Crystal & Case & Functional & Hf–H2O bond length (max) [Å] \\
\hline
water-solvated [Hf(HO$_2$)$_2$(OH)$_2$(H$_2$O)$_2$] complex & distorted pentagonal bipyramidal, singlet, ligand bound by 2 O and 1 OH, protonated at O and coordinated O; ligand, in any protonation state: peroxide & B3LYP-D4/C-PCM with no outer waters & 2.336 \\